Simulation summary

wurtzite GaN (P63mc), Ca on Ga's site, charge -1, no free-carrier scattering, averaged over directions by HSE06 (partly with r2SCAN force constants) + T-matrix and Boltzmann transport (remark: the same calculation in r2SCAN missed its lab check on dopants that give free carriers; the defect's scattering is probably a little low) -> κ_lat(300 K) at a defect concentration of 1×10¹⁷ cm⁻³ 238 W/(m K), κ_L at 300 K with 1 × 10¹⁸ defects/cm³ 236 W/(m K), phonon thermal conductivity at 300 K and a defect density of 1 × 10¹⁹ cm⁻³ 217 W/(m K), κ_L at 300 K with 1 × 10²⁰ defects/cm³ 136 W/(m K), k_L (300 K, defect conc. 1e21 cm⁻³) 48.0 W/(m K)
Ti-doped polar orthorhombic Hf0.5Zr0.5O2 (Pca2₁) with Ti on 25% of cation sites, 0 GPa, Hf12Zr12Ti8O64 quasirandom supercell, single configuration by r2SCAN+rVV10 -> ⟨Z*⟩ of Ti 5.32 e, ⟨Z*⟩ of Hf 5.35 e, ⟨Z*⟩ of Zr 5.42 e, ⟨Z*⟩ of O -2.68 e